Computed values

Calculations on Mn replacing Mo at the coincidence heterointerface of the tetragonal polymorph of MoSi2, (110) face, and the Ta-terminated (0001) face of WC-prototype TaN (site of lowest segregation energy, one solute atom per 0.71 nm², near-coincidence match of 4:9 surface cells, in-plane rotation 0.1°, misfit accommodated by straining TaN 2.8% and 2.5%) with DFT-r2SCAN (remark: an idealized interface, with no sites tried inside the TaN) yield a nearest Si neighbour distance from the Mn solute of 2.37 Å, a nearest Ta neighbour distance from the Mn solute of 2.57 Å, a nearest Mo neighbour distance from the Mn solute of 3.02 Å, an atoms-in-molecules (AIM) charge of the Mn solute atom of -0.01 e, an on-site moment of the Mn solute by Hirshfeld population analysis of 1.82 μB and a V_Vor(Mn solute) of 12.9 Å³.